Q: What does optB88-vdW give for As substituting for P in Ag2CuPSe4 [I-4] (1 in 5) (remark: doubtful: it includes the strain energy of another functional's geometry)?
A: The substitution energy is 0.26 eV.

Q: What does DFT-PBEsol give for the point defect Mg_Zn (site 1 of 4) in Cd3Zn4O7 [Cm, #8] (site fraction 1/12)?
A: The substitution energy is -2.38 eV.